Task: estimate the r2SCAN on HSE06 geometries result for a defect pair of a phosphorus-on-silicon substitution and a boron-on-carbon substitution in 3C-silicon carbide (3C polytype, charge +1, spin 1/2, about Cs symmetry, nucleus: B with 1 P at 1.86 Å and 3 Si at 1.95 to 2.02 Å, part of the defect and with the most spin) (remark: probably depends on the cell's size; in a test radical the isotropic part was over 25% off the all-electron value).
Answer: isotropic component of the boron-11 hyperfine interaction 30.3 MHz and b(¹¹B) (A∥ = a + 2b) 19.8 MHz

Task: estimate the PBE0-D3(BJ)//ωB97X-D3(BJ) result for the gas-phase formation of RuO(CH3O)F3 and HF from RuOF4 and CH3OH by protonolysis (remark: the same calculation in ωB97M-V missed its lab check on transition metals' reaction enthalpies).
Answer: ΔH_rxn at 298 K -55.1 kJ mol⁻¹

Task: estimate the DD-r2SCAN result for S on Si's site next to Se on Si's site in diamond cubic Si (Fd-3m) (in its lowest form at each charge).
Answer: defect relaxation volume in charge state +1 at EF = E_VBM 5.0 Å³, relaxation volume (charge state +1, electron reservoir at the CBM) 2.2 Å³, gradient of formation energy against tensile biaxial strain, (001) plane, charge +1, p-type limit (EF at VBM) -39 meV/%, minimum ∂E_form/∂ε over orientations, uniaxial tension along [110] with lateral relaxation, charge state +1, Fermi level at Ev -60 meV/% and maximum strain derivative of the defect formation energy over orientations, uniaxial tension along [110], charge state +1, Fermi level at the VBM 24 meV/%

Task: estimate the r2SCAN meta-GGA result for platinum diffusing by the vacancy mechanism in ditantalum nitride (Ta2N) (P-31m) (Ta-site substitutional–vacancy pair, vacancy also on the Ta site) (remark: not checked against measurements; activation energies built on it missed their lab check).
Answer: energy barrier for migration parallel to [001] 3.69 eV, upper bound on the migration barrier for three-dimensional diffusion 3.92 eV and energy of the highest solute–vacancy exchange transition state above the lowest-energy solute–vacancy pair 1.79 eV